First-principles data

LAK on r2SCAN geometries predicts that an O atom (bonded to 2 In, 1 Ga and 1 Zn at 1.92 to 2.28 Å) in amorphous InGaZnO₄ cooled from the melt at 270 K/ps (no defects, quench #8) (remark: such values missed their lab check; a learned potential made the glass) has a quadrupole coupling C_Q of ¹⁷O of 2.97 MHz.